First-principles data

With HSE06, we obtain for substitutional N at the O site near the interface between SiO$_{2}$ and the polar faces of 4H-SiC (0.9 Å into the amorphous SiO2 from interface 1, the Si face, (0001), of 4H-SiC against SiO2, at a site bonded to 2 Si) (remark: one site in one model; one charge is only metastable; its rebonding leaves an atom further out short of a bond; not converged with the cell's size; this method missed its lab check) a defect level (+2/+1) above E$_{V}$ of 4H-SiC of -0.31 eV, a +2/+1 charge-transition level with respect to the 4H-SiC CBM, positive below it of 3.45 eV, a (+2/+1) charge transition level above the VBM of amorphous SiO$_{2}$ of 1.91 eV and an E$_{CBM}$(a-SiO$_{2}$) − ε(+2/+1) of 5.56 eV.